DFT results

Formula, Space group, Theory, CBM effective mass [m_e]
Cs2NaNbI6, Fm-3m, r2SCAN+rVV10, 6.20
GaSiTe3, "P-31m, no. 162", r2SCAN+rVV10, 0.34
CuC5NH3I4, P-1, r2SCAN+rVV10, 1.50
K2PtAs2, "Cmcm, no. 63", r2SCAN+rVV10, 0.69